Computed values

| formula | space group | system | theory | mean distance from P to its 4 nearest neighbours [Å] | mean distance from As to its 4 nearest neighbours [Å] |
|---|---|---|---|---|---|
| AlGaIn2As2P2 | Pm | 4 + 4 superlattice | GGA-PBEsol | 2.469 | 2.531 |
| GaIn2AsPSb | Pm | 1 + 1 superlattice | GGA-PBEsol | 2.519 | 2.584 |